Computed values

Q: What does PET-MAD-S 1.6+D3(BJ) (machine-learned potential) give for Mo<sub>4</sub>S<sub>6</sub>SeTe (Pm)?
A: The Hill shear modulus is 37.58 GPa, the aggregate Young's modulus Y (VRH) is 91.50 GPa and the Poisson's ratio (Voigt–Reuss–Hill average) is 0.217.

Q: What does rigid-ion Morse (force field) give for Zr<sub>2</sub>TiSiO<sub>8</sub> (Cmmm)?
A: The Hill shear modulus is 122.9 GPa and the aggregate Young's modulus Y (VRH) is 319.5 GPa.

Task: estimate the MACE-MPA-0 (machine-learned potential) result for Ba2AlTaO6 (Fm-3m) (started as Fm-3m).
Answer: Hill shear modulus 93.41 GPa, aggregate Young's modulus Y (VRH) 234.6 GPa, elastic stiffness coefficient c<sub>11</sub> 240.8 GPa, elastic stiffness coefficient c<sub>12</sub> 119.7 GPa, elastic stiffness coefficient c<sub>44</sub> 125.0 GPa and Poisson's ratio (Voigt–Reuss–Hill average) 0.256

Task: estimate the SevenNet-l3i5 (machine-learned potential) result for the cadmium zinc indium oxide CdZnIn<sub>4</sub>O<sub>8</sub> (F-43m).
Answer: Hill shear modulus 49.79 GPa, aggregate Young's modulus Y (VRH) 133.3 GPa, elastic stiffness coefficient c<sub>11</sub> 187.0 GPa, elastic stiffness coefficient c<sub>12</sub> 112.3 GPa, elastic stiffness coefficient c<sub>44</sub> 60.37 GPa and Poisson's ratio (Voigt–Reuss–Hill average) 0.338

Q: What does EAM (force field) give for L12 AuAg3 (Pm-3m)?
A: The Hill shear modulus is 34.29 GPa, the aggregate Young's modulus Y (VRH) is 93.42 GPa, the elastic stiffness coefficient c<sub>11</sub> is 137.2 GPa, the elastic stiffness coefficient c<sub>12</sub> is 100.6 GPa, the elastic stiffness coefficient c<sub>44</sub> is 52.19 GPa and the Poisson's ratio (Voigt–Reuss–Hill average) is 0.362.

Q: What does MACE-MPA-0 (machine-learned potential) give for silicon(IV) selenide (SiSe<sub>2</sub>) (P3<sub>2</sub>21)?
A: The Hill shear modulus is 15.12 GPa, the aggregate Young's modulus Y (VRH) is 37.56 GPa, the elastic stiffness coefficient c<sub>11</sub> is 37.80 GPa, the elastic stiffness coefficient c<sub>12</sub> is 16.36 GPa, the elastic stiffness coefficient c<sub>13</sub> is 9.33 GPa and the elastic stiffness coefficient c<sub>33</sub> is 79.99 GPa.

Q: What does PET-MAD-S 1.6 (machine-learned potential) give for ordered MgS<sub>0.8</sub>Se<sub>0.2</sub> (R3m)?
A: The Hill shear modulus is 19.75 GPa, the aggregate Young's modulus Y (VRH) is 52.95 GPa, the elastic stiffness coefficient c<sub>11</sub> is 84.45 GPa, the elastic stiffness coefficient c<sub>12</sub> is 45.31 GPa, the elastic stiffness coefficient c<sub>13</sub> is 37.43 GPa and the elastic stiffness coefficient c<sub>33</sub> is 90.03 GPa.

Q: What does PET-OMat-S (machine-learned potential) give for MoNi3Ge2Si2 (Pm)?
A: The Hill shear modulus is 44.93 GPa and the aggregate Young's modulus Y (VRH) is 122.8 GPa.

Task: estimate the SevenNet-l3i5 (machine-learned potential) result for intermetallic Re<sub>4</sub>Ag (I4/mmm).
Answer: Hill shear modulus 61.71 GPa, aggregate Young's modulus Y (VRH) 172.4 GPa, elastic stiffness coefficient c<sub>11</sub> 395.1 GPa, elastic stiffness coefficient c<sub>12</sub> 176.2 GPa, elastic stiffness coefficient c<sub>13</sub> 250.3 GPa and elastic stiffness coefficient c<sub>33</sub> 363.8 GPa

Task: estimate the MACE-MPA-0 (machine-learned potential) result for the magnesium zinc oxide Mg<sub>3</sub>Zn<sub>4</sub>O<sub>7</sub> (R3m) (R3m-ordered, unlike-pair fraction 29%).
Answer: Hill shear modulus 44.96 GPa, aggregate Young's modulus Y (VRH) 120.3 GPa, elastic stiffness coefficient c<sub>11</sub> 203.1 GPa, elastic stiffness coefficient c<sub>12</sub> 92.91 GPa, elastic stiffness coefficient c<sub>13</sub> 76.41 GPa and elastic stiffness coefficient c<sub>33</sub> 215.8 GPa

Q: What does PET-OMat-S (machine-learned potential) give for AuAgSn2 (P-6m2)?
A: The Hill shear modulus is 13.15 GPa, the aggregate Young's modulus Y (VRH) is 36.83 GPa, the elastic stiffness coefficient c<sub>11</sub> is 72.64 GPa, the elastic stiffness coefficient c<sub>12</sub> is 61.01 GPa, the elastic stiffness coefficient c<sub>13</sub> is 45.60 GPa and the elastic stiffness coefficient c<sub>33</sub> is 105.8 GPa.

Task: estimate the PET-MAD-S 1.6 (machine-learned potential) result for Sn<sub>3</sub>CGe<sub>2</sub> (Cm).
Answer: Hill shear modulus 33.51 GPa and aggregate Young's modulus Y (VRH) 85.84 GPa

Task: estimate the rigid-ion Morse (force field) result for CaZnO2 (R-3m).
Answer: Hill shear modulus 63.29 GPa, aggregate Young's modulus Y (VRH) 165.2 GPa, structural energy difference relative to the I41/amd form -13.64 meV/atom, Poisson's ratio (Voigt–Reuss–Hill average) 0.305, polycrystalline longitudinal sound velocity 6.671 km s⁻¹ and shear sound speed (polycrystalline) 3.534 km s⁻¹

Q: What does MACE-MPA-0 (machine-learned potential) give for aluminum monophosphide (AlP) (Pa-3)?
A: The Hill shear modulus is 40.91 GPa, the aggregate Young's modulus Y (VRH) is 105.4 GPa, the elastic stiffness coefficient c<sub>11</sub> is 137.5 GPa, the elastic stiffness coefficient c<sub>12</sub> is 55.96 GPa, the elastic stiffness coefficient c<sub>44</sub> is 41.01 GPa and the Poisson's ratio (Voigt–Reuss–Hill average) is 0.289.

Task: estimate the MACE-MPA-0 (machine-learned potential) result for B2 LuAu (Pm-3m).
Answer: Hill shear modulus 44.68 GPa, aggregate Young's modulus Y (VRH) 116.2 GPa, elastic stiffness coefficient c<sub>11</sub> 158.4 GPa, elastic stiffness coefficient c<sub>12</sub> 66.41 GPa, elastic stiffness coefficient c<sub>44</sub> 43.84 GPa and Poisson's ratio (Voigt–Reuss–Hill average) 0.300

Task: estimate the MACE-MPA-0 (machine-learned potential) result for Hf<sub>3</sub>Si<sub>3</sub>N<sub>8</sub> (C2).
Answer: Hill shear modulus 55.73 GPa, aggregate Young's modulus Y (VRH) 150.4 GPa, Poisson's ratio (Voigt–Reuss–Hill average) 0.350, polycrystalline longitudinal sound velocity 5.727 km s⁻¹, shear sound speed (polycrystalline) 2.753 km s⁻¹ and θ<sub>D</sub> from elastic constants 404.7 K